Computed values

* YTaC2 in R-3m: DFT-PBE theoretical density 9.25 g/cm^3, E_compound − E_competing phases -27 meV/atom, E_coh per atom 7.52 eV per atom, N(EF) 0.17 per eV per atom
* TlBaI3 in R3c: HSEsol formation enthalpy -1.4 eV per atom
* Li3Cr3TiO8 in R-3m: DFT-r2SCAN theoretical density 4.13 g/cm^3, E_compound − E_competing phases 43 meV/atom, E_coh per atom 5.41 eV per atom
* RbPt2S3 in R-3m: r2SCAN+rVV10 theoretical density 6.66 g/cm^3, E_compound − E_competing phases -49 meV/atom, E_coh per atom 4.51 eV per atom